Q: What does B3LYP-D4/C-PCM with no outer waters give for the dication [Pd(NH<sub>2</sub>OH)(H<sub>2</sub>O)<sub>3</sub>]²⁺ in water (square planar, singlet, ligand bound by 1 amine N, protonated at O on N; ligand, in any protonation state: hydroxylamine)?
A: The highest harmonic vibrational frequency is 3782 1/cm.

Task: estimate the LC-ωPBE-D3(BJ)/SMD//B3LYP-D4 result for Sn–O bond cleavage in Sn(OH)<sub>3</sub>-OSn(OH)<sub>3</sub> (a cluster model of SnO<sub>2</sub>) by aqueous NH<sub>2</sub>OH attacking through its O atom (3 further explicit waters, etchant at 1 mol/L, a path on which the metal first binds the new group) (remark: this method missed its lab check; the metal has fewer neighbors than in many solids, so may react far more easily than its film; the metal may hold too few waters; ωB97M-V's barriers on metals are below measured ones; forms with a further bridge, which can be much lower, were left out).
Answer: ΔG‡ at 25 °C (maximum rise in G from the reactants or any prior minimum) 49.8 kJ/mol and log10 of the pseudo-first-order Eyring rate constant per bond in s⁻¹ at 25 °C and 1 mol/L etchant 4.1

Q: What does optB88-vdW//rev-vdW-DF2 give for Mo–O bond scission of MoO* to Mo* + O* over Mo(111) (remark: the same calculation in rev-vdW-DF2 missed its lab check)?
A: The forward activation barrier from the adsorbed reactant is 0.86 eV.

Q: What does HSE06-D3(BJ)//r²SCAN+rVV10 give for the etch step (*O)3Si(OH) + HF(g) → (*O)3SiF + H2O(g) (HF replacing OH) on hydroxylated (101) surface of α-cristobalite SiO<sub>2</sub> with 4.9 single silanol groups nm⁻² (1.63 nm² cell) (remark: not checked against measurements)?
A: The initial-state adsorption energy E<sub>ads</sub> (negative values indicate binding) is -0.65 eV, the E<sub>rxn</sub>, isolated reactants to isolated products is -0.23 eV, the ΔE<sub>rxn</sub> (separated reactants → separated products, most favourable site found) is -0.32 eV, the energy of reaction from the isolated reactants to the adsorbed products, without desorption is -0.58 eV and the energy to desorb the gaseous product is 0.35 eV.

Task: estimate the ωB97M-V/SMD//B3LYP-D4 with no outer waters result for the water-solvated anion CHO<sub>2</sub>⁻ (singlet; ligand, in any protonation state: formate).
Answer: partial charge on the most negative donor atom from intrinsic atomic orbital analysis -0.79 e

Task: estimate the ωB97X-D3(BJ) result for the gas-phase addition MoOF4 + HI → Mo(OH)F4I.
Answer: internuclear distance R(H-I) of the ruptured bond in the reaction product 3.00 Å, MBO of the broken H–I bond in the product 0.00, r_Mo–I (new bond, product geometry) 2.67 Å, Mayer's bond order for the new molybdenum-iodine bond in the reaction product 1.22, r_H–O (new bond, product geometry) 0.97 Å and Mayer's bond order for the new hydrogen-oxygen bond in the reaction product 0.93

Q: What does scalar-relativistic MP2 give for the Y + Re system (two neutral atoms in free space) (lowest electronic state found, head-on collision, by centre-of-mass energy) (remark: not checked against measurements)?
A: The classical turning point at 300 eV is 0.940 Å and the classical turning point at 1000 eV is 0.703 Å.

Q: What does transition-state theory with Eckart tunneling on ωB97M-V//ωB97X-D3(BJ) (ωB97X-V for some structures) give for the gas-phase ligand exchange Ru(acac)2(CO)2 + SiH2Cl2 → Ru(acac)Cl(CO)2 + SiH2ClOC(CH3)(CHC(CH3)(O)) (acac: acetylacetonate) (remark: not checked against measurements)?
A: The high-pressure-limit log₁₀(reaction efficiency per collision) at 100 °C is -16.9, the high-pressure-limit log₁₀(reaction efficiency per collision) at 200 °C is -14.7, the high-pressure-limit log₁₀(reaction efficiency per collision) at 300 °C is -13.2 and the high-pressure-limit log₁₀(reaction efficiency per collision) at 400 °C is -12.1.

Task: estimate the r²SCAN + SOC result for YRhIn (P-62m) (r2SCAN structure).
Answer: product of bulk resistivity and electron mean free path for current along a, with constant mean free path 26.5 ×10⁻¹⁶ Ω m², product of bulk resistivity and electron mean free path for current along c, with constant mean free path 12.5 ×10⁻¹⁶ Ω m² and ρ×λ figure of merit (constant mean free path, from the isotropic average of the conductivity tensor) 19.3 ×10⁻¹⁶ Ω m²

Task: estimate the PBE0-D3(BJ)//ωB97X-D3(BJ) result for the gas-phase dissociative ionization e⁻ + Te(tBu)F → TeF⁺ + tBu + 2 e⁻ (remark: not checked against measurements).
Answer: 0 K thermochemical threshold energy 11.19 eV

Q: What does RPBE//r²SCAN+rVV10 give for the ligand transfer F* + SiCl2(CH3)2 → Cl* + SiFCl(CH3)2, which hands Cl to a top Al atom (originally bonded to 5 F) on α-AlF<sub>3</sub>(01-12), 5c site (1.92 nm² cell) (remark: not checked against measurements; the ligand ends on another atom)?
A: The E<sub>rxn</sub>, isolated reactants to isolated products is 0.01 eV and the energy to desorb the gaseous product is -0.42 eV.

Task: estimate the RPBE//rev-vdW-DF2 result for CH<sub>4</sub> on the silicon-terminated PtSi(011) surface, Miller index referred to axes b < a < c (remark: the same calculation in rev-vdW-DF2 missed its lab check).
Answer: adsorption energy ΔE<sub>ads</sub> (exothermic negative) 0.07 eV

Task: estimate the r2SCAN meta-GGA result for an O atom (bonded to 2 Ga and 1 Zn; 3.72 Å from the defect) at interstitial H (charge -1; as a hydroxyl; nearest metals Zn at 2.4 Å, In at 2.7 Å, Ga at 2.7 Å, Zn at 2.7 Å and In at 2.8 Å) in amorphous multicomponent oxide with In, Ga and Zn cations in a mole ratio of 1:3:2 (remark: not checked against measurements; a learned potential made the glass; metals trap two of the electrons, and in HSE06 such forms are almost never as stable as charge +1; includes a lasting rearrangement of the glass; without the cell's charged background, about 0.2 eV higher per unit of positive charge; with the core hole its sign may differ).
Answer: initial-state O 1s binding energy relative to the average for oxygen in the defect-free film -0.51 eV and defect-induced initial-state shift in the O 1s binding energy of the same atom -0.16 eV

Q: What does ωB97M-V//ωB97X-D3(BJ) give for the gas-phase dissociation SiPhF2⁺ → SiF2⁺ + Ph (remark: not checked against measurements)?
A: The dissociation energy (T = 0 K) is 5.85 eV.

Task: estimate the PBEsol + Boltzmann transport with a constant relaxation time result for CaCu5-type SrPt<sub>5</sub> (r2SCAN structure) (remark: the same calculation in r2SCAN missed its lab check on Hall coefficients for a constant mean free path; the mean Hall coefficient's sign depends on the scattering that is assumed).
Answer: ordinary low-field Hall coefficient R<sub>H</sub> for B ∥ a at 295 K (negative for electrons) 0.462 ×10⁻¹⁰ m³/C, low-field ordinary Hall coefficient R<sub>H</sub> at 295 K for B ∥ c 2.32 ×10⁻¹⁰ m³/C and orientationally averaged weak-field ordinary Hall coefficient at 295 K 1.08 ×10⁻¹⁰ m³/C

Task: estimate the ωB97M-V/SMD//B3LYP-D4 result for the aqueous cleavage of the Si-O bond of Si(OH)3-OH by water (3 further explicit waters, in pure water, associative path) (remark: this method missed its lab check).
Answer: Gibbs free energy of association of the separated reactants into the reactant complex at 25 °C 11.6 kJ/mol, relative free energy ΔG of the adduct IM1 at 25 °C (separated reactants taken as zero) 56.6 kJ/mol, ΔG(separated reactants → adduct Int2) at 25 °C 93.1 kJ/mol, Gibbs free energy of the third intermediate (adduct) relative to the separated reactants at 25 °C 57.9 kJ/mol, ΔG(isolated reactants → Si–O cleavage TS4) at 25 °C 58.8 kJ/mol and relative Gibbs energy of the post-reaction complex (25 °C, separated reactants as zero) 9.7 kJ/mol

Q: What does CCSD(T)//ωB97X-D3(BJ) give for the splitting of a free GaF(OH) molecule into neutral Ga(OH) and F fragments (remark: not checked against measurements)?
A: The bond dissociation energy at 0 K is 3.19 eV.

Q: What does harmonic transition-state theory on optB88-vdW//rev-vdW-DF2 give for the reaction AlH2(Cp)* → AlH(Cp)* + H* on Al-terminated Al3Ti(110) (remark: the same calculation in rev-vdW-DF2 missed its lab check on barriers)?
A: The log₁₀ of the forward rate constant k<sub>f</sub> (s⁻¹) at 200 °C is 8.7, the log₁₀ of the forward rate constant k<sub>f</sub> (s⁻¹) at 300 °C is 9.6, the log₁₀ of the forward rate constant k<sub>f</sub> (s⁻¹) at 400 °C is 10.2, the log10 of the reverse rate constant in s⁻¹ at 300 °C, per site at unit coverages is 10.6 and the log10 of the reaction probability per incident gas molecule at 300 °C is 0.0.

Task: estimate the B3LYP-D4/C-PCM result for the first transition state in the aqueous cleavage of the Si-O bond of Si(CH3)3-OSiH3 (a cluster model of a low-k organosilicate) by HF (3 further explicit waters, etchant at 1 mol/L, associative path; at this point: Si-F forms and 2 H transfers).
Answer: silicon–oxygen separation along the bond to the leaving group 1.821 Å, magnitude of the imaginary wavenumber 152 1/cm, internuclear distance of the nascent Si–F bond 2.046 Å and ∠(forming bond, bond to LG) 171 °

Task: estimate the r2SCAN meta-GGA result for a Sb–Al defect pair (Sb<sub>Sn</sub>–Al<sub>Sn</sub>) in rutile SnO<sub>2</sub> (P4<sub>2</sub>/mnm) (charge 0, atom: Sb with 6 O at 1.99 to 2.03 Å, part of the defect).
Answer: ground-state q<sub>Bader</sub>(Sb) 3.03 e

Q: What does transition-state theory on r²SCAN+rVV10 give for an O adatom on Al(111) (remark: this method missed its lab check on barriers)?
A: The k<sub>hop</sub> per path along the easiest direction (T = 25 °C) is 0.0082 s⁻¹, the k<sub>hop</sub> per path along the easiest direction (T = 100 °C) is 8.7 s⁻¹, the k<sub>hop</sub> per path along the easiest direction (T = 250 °C) is 24000 s⁻¹ and the k<sub>hop</sub> per path along the easiest direction (T = 400 °C) is 2e+06 s⁻¹.

Q: What does PBEsol ΔSCF on HSE06 geometries give for an O atom (bonded to 1 H at 0.97 Å and 2 In at 2.17 to 2.18 Å; bonded to the added H; 5.6 Å into the amorphous In2O3 from the interface) at an O vacancy with added 2 H (charge +4; 2.1 Å into the amorphous In2O3 from the interface) in a stack of all-amorphous HfO<sub>2</sub>-on-In<sub>2</sub>O<sub>3</sub> stack (remark: atoms' shifts narrowly missed their lab check; one small model of the interface; the passivant doesn't stay bonded at the defect)?
A: The XPS binding-energy shift of O 1s from the same atom's defect-free value is 2.71 eV, the O 1s core-level shift in the initial-state approximation, with respect to the same atom in the absence of the defect is 1.94 eV and the final-state component of the O 1s CLS vs. the same atom in the defect-free cell is 0.77 eV.

Task: estimate the PBEsol on HSE06 geometries result for a H–vacancy defect pair (H<sub>i</sub>–V<sub>Sr</sub>) in tetragonal SrTiO<sub>3</sub> (I4/mcm) (charge 0, spin 1/2, about C1 symmetry, nucleus: O with 2 Ti at 1.88 to 1.98 Å and 3 Sr at 2.70 to 2.78 Å, 2.76 Å from the atom with the most spin) (remark: this charge is never the stable one; some of the distortion may be the host's own; the sign means little, as η is near 1).
Answer: ¹⁷O nuclear quadrupole coupling e²Qq/h -0.83 MHz

Task: estimate the r2SCAN meta-GGA result for an In atom (bonded to 6 O; 2.94 Å from the defect) at interstitial H (charge -1; as H on metal; nearest metals Zn at 1.5 Å, Ga at 2.5 Å, Ga at 2.7 Å, In at 2.9 Å and Ga at 3.0 Å) in amorphous InGaZnO4 (cooled at 3 K/ps) (remark: such values missed their lab check, which had only other elements; a learned potential made the glass; usually not the lowest form at this charge; includes a lasting rearrangement of the glass).
Answer: ¹¹⁵In quadrupole coupling C_Q (eQV_zz/h) 218 MHz and quadrupole asymmetry parameter η 0.57